crystal	case	theory	remark	result
the reaction AlH(N(CH3)2)* → AlH* + N(CH3)2* on Al/Cu-terminated η2-CuAl(001) (axes b < c < a)	-	RPBE//rev-vdW-DF2	-	activation barrier relative to the adsorbed reactant 0.94 eV
step 1,3-cyclohexadiene* → cyclo[CH2CHCHCHCHCH]* + H* on Ru(0001) bearing a precoverage of 5.9 CH3 per nm²	1.02 nm² cell, chd: 1,3-cyclohexadiene	optB88-vdW//rev-vdW-DF2	the same calculation in rev-vdW-DF2 missed its lab check on clean surfaces' barriers	activation barrier relative to the adsorbed reactant 0.36 eV; ΔEa,app (covered − clean), with gas-phase reference states 1.20 eV